Computed values

[PBEsol at r2SCAN's lattice] rutile GeO2, nearest-neighbor Al_Ge–Si_Ge pair, q = -1, C2v: mean distance from Si to 4 O neighbours (for the defect's Si) = 1.789 Å, mean distance from Al to 6 O neighbours (for the defect's Al) = 1.897 Å
[HSE06 at r2SCAN's lattice] A-La2O3, Si_La, +1 charge state, symmetry close to C3v: mean distance from Si to 4 O neighbours (for the defect's Si) = 1.653 Å